Computed values

harmonic transition-state theory on RPBE//rev-vdW-DF2 run on SiHBr* → SiBr* + H* on Mo(321) (remark: the path may rise further; only an estimate, as no saddle converged) finished: log10 of the forward rate constant in s⁻¹ at 200 °C = 11.8, log10 of the forward rate constant in s⁻¹ at 300 °C = 11.8, log10 of the forward rate constant in s⁻¹ at 400 °C = 11.9, log10(k_rev/s⁻¹) at 300 °C, per site at unit coverages = 12.2
harmonic transition-state theory on optB88-vdW//rev-vdW-DF2 run on bond-breaking step RuO4* → RuO3* + O* on hydrogen-precovered ruthenium (0001), 11.8 H nm⁻², slab area 1.02 × 10⁻¹⁴ cm² per cell (remark: the same calculation in rev-vdW-DF2 missed its lab check on clean surfaces' barriers; it may split as it lands; may be too fast, as any rise to the separated fragments isn't counted) finished: log10 of the forward rate constant in s⁻¹ at 200 °C = 9.4, log10 of the forward rate constant in s⁻¹ at 300 °C = 9.9, log10 of the forward rate constant in s⁻¹ at 400 °C = 10.3